{"formula": "ThMg15", "sg": "P-6m2", "case": "Co interstitial", "xc": "r2SCAN", "ΔV_rel(Co_i) [Å³]": 9.0, "M_tot(host cell + one Co atom) − M_tot(host cell) [μ_B]": 0.00}